PBEsol run on α-cristobalite SiO2(101) with 4.9 single silanols per nm², band of the O-H stretch of weakly hydrogen-bonded OH bonded to Si (the lower in wavenumber of 2 such; one mode per cell) at the reacting site after the step O-H* + MoCl5 → O-MoCl4* + HCl, 1.6 nm² cell (remark: the product may have lower forms) finished: ⟨d⟩ of the stretching bonds = 0.983 Å